## C4H6N8O4 (Fdd2, orthorhombic)
r2SCAN+rVV10 results
conduction-band density-of-states effective mass: 9.4 m_0
conduction-band effective DOS at room temperature: 7.2e+20 cm⁻³
E_CB2 − E_CB1: 0.00 eV
hole eff. mass: 4.7 m_0
hole density-of-states effective mass: 9.6 m_0
effective valence band density of states (300 K): 7.5e+20 cm⁻³

## BBi2Sc6 (Fm-3m, cubic)
r²SCAN results
net magnetization: 0.25 T
degree of spin polarisation at the Fermi energy: 60 %

## LaSi6Sr2 (P6/mmm, hexagonal)
r²SCAN results
unscreened free-carrier plasma energy ħω_p: 4.95 eV
minimum unscreened plasma energy over polarizations: 3.09 eV
lowest bulk plasmon energy: 13.79 eV
−ε_1/ε_2 at 633 nm: 1.6
α_s (opaque sample): 35 %
luminous transmittance T_lum for a 10 nm thin film: 55 %

## LaAc2ThP4 (P2/m)
r2SCAN+rVV10 results
L* value: 63
CIELAB a*: 0.00
yellowness (b*): 3
C*: 3

## O12Tb6Tc (R-3, rhombohedral)
HSE results
remark: 4f levels left out
calculated min. direct gap: 1.61 eV

## SrNb2O3(PO4)2 (R-3m)
r²SCAN results
Nb 4d orbital occupancy per atom: 2.5
barycentre of the filled part of the Nb 4d band referenced to the valence band edge E_v: -4.29 eV
P 3p orbital occupancy per atom: 1.0
barycentre of the filled part of the P 3p band referenced to the valence band edge E_v: -5.05 eV
O 2p orbital occupancy per atom: 5.0
barycentre of the filled part of the O 2p band referenced to the valence band edge E_v: -2.75 eV

## Br8Cu2HfK (P-1, triclinic)
r2SCAN+U+rVV10 results
mean K Bader volume: 22.7 Å3
mean Cu Bader volume: 14.9 Å3
mean Hf Bader volume: 12.5 Å3
mean Br Bader volume: 36.2 Å3

## Ba2MoO6Th (I4/m, tetragonal)
r2SCAN+U results
absolute local spin moment on Mo including SOC: 1.10 Bohr magnetons

## MgZn5Ga2 (Immm)
r²SCAN results
formation energy per atom: 0.01 eV atom⁻¹

## Ba2GaGe3Pd4 (P-4m2, tetragonal)
r²SCAN results
formation energy per atom: -0.68 eV atom⁻¹

## La2SeSn (Cmcm, orthorhombic)
r2SCAN+rVV10 results
shortest La–Se distance: 2.98 angstrom
NN Sn–Sn separation: 3.10 angstrom

## O4SrV2 (Pmmn, orthorhombic)
r2SCAN+U results
volume per atom: 12.9 Å³ per atom

## RuSc2Si2 (P4/mbm, tetragonal)
r²SCAN results
worst-axis resistivity scaling figure of merit ρ_0 × λ: 28.0 ×10⁻¹⁶ Ω m²

## AuCoY2 (Amm2, orthorhombic)
r²SCAN results
formation energy per atom: -0.45 eV atom⁻¹

## Hf3GeB (Cmcm)
r²SCAN results
N_5d(E_F) of Hf in states/(eV·Hf atom): 0.65
N_4s(E_F) of Ge in states/(eV·Ge atom): 0.010
N_4p(E_F) of Ge in states/(eV·Ge atom): 0.19
N_2p(E_F) of B in states/(eV·B atom): 0.17

## Au5BaMgSi2 (P4/mmm, tetragonal)
r²SCAN results
electric field gradient (EFG) V_zz at barium nuclei: 2.95 ×10²¹ V/m²
asymmetry parameter of the electric field gradient at Ba: 0.00
abs(C_Q) for Ba: 16.8 MHz
highest NQR transition frequency for Ba: 8.41 MHz
electric field gradient (EFG) V_zz at magnesium nuclei: 0.10 ×10²¹ V/m²
asymmetry parameter of the electric field gradient at Mg: 0.00

## BaS4SnZn (Fdd2, orthorhombic)
r2SCAN+rVV10 results
Sn 5p orbital occupancy per atom: 2.0
S 3p orbital occupancy per atom: 5.0
barycentre of the filled part of the S 3p band referenced to the valence band edge E_v: -1.70 eV

## HfNiS5Sr2 (Cmc2_1, orthorhombic)
r²SCAN results
elastic modulus c44: 21.4 GPa
elastic modulus c55: 29.9 GPa
elastic modulus c66: 30.1 GPa

## Ga4Hf3 (Cmcm, orthorhombic)
r²SCAN results
ε_2^inter(0.5 eV): 60
ε_2^inter(0.75 eV): 29
ε_2^inter(1 eV): 20
ε_2^inter(1.25 eV): 19
ε_2^inter(1.5 eV): 18
ε_2^inter(2 eV): 21

## Sr2Mg3In2 (C2/m)
r²SCAN results
N(E_F): 0.50 per eV per atom

## TiTa2Si6 (C222)
r²SCAN results
elastic modulus c44: 129 GPa
elastic modulus c55: 133 GPa
elastic modulus c66: 157 GPa

## BiCaCr2O6 (Pmn2_1, orthorhombic)
HSE results
maximum absolute local magnetic moment on Cr (atomic-sphere integration): 2.31 Bohr magnetons
maximum absolute local magnetic moment on O (atomic-sphere integration): 0.11 Bohr magnetons

## NbS4Sc (C2/m, monoclinic)
r2SCAN+rVV10 results
Sc 3d orbital occupancy per atom: 1.7
Nb 4d orbital occupancy per atom: 3.7
S 3p orbital occupancy per atom: 4.5
mean energy of the filled sulfur 3p states measured from the Fermi level: -2.66 eV

## La3Pt4Sn4 (Immm)
r²SCAN results
ε_2^inter(0.5 eV): 60
ε_2^inter(0.75 eV): 35
ε_2^inter(1 eV): 22
ε_2^inter(1.25 eV): 28
ε_2^inter(1.5 eV): 24
ε_2^inter(2 eV): 19